First-principles data

r²SCAN+rVV10 predicts that the band of the O-H stretch of weakly hydrogen-bonded OH bonded to Ga and Si (one mode per cell) at the reacting site after the step O-SiMe3* + GaMe3 → O-GaMe2* + SiMe4 (earlier: SiMe3(NMe2) binds at O-H and loses NMe2 as HNMe2) on (101) surface of α-cristobalite SiO₂ with 4.9 Q³ silanols/nm² (1.6 nm² surface cell) (remark: such values missed their lab check in r2SCAN+rVV10; the product may have lower forms) has a harmonic wavenumber of 3599 cm-1 and a harmonic wavenumber with D in place of H of 2622 cm-1.